Simulation summary

| formula | case | method | result |
|---|---|---|---|
| gaseous OsBr3⁻ | quintet, anion of: osmium tribromide | ωB97X-D3(BJ) | centre-to-ligand Os–Br distance 2.459 Å; Br–Os–Br interatomic angle 120 degrees |
| gaseous OsBr⁺ | quintet, cation of: osmium monobromide | ωB97X-D3(BJ) | Os–Br interatomic distance 2.261 Å |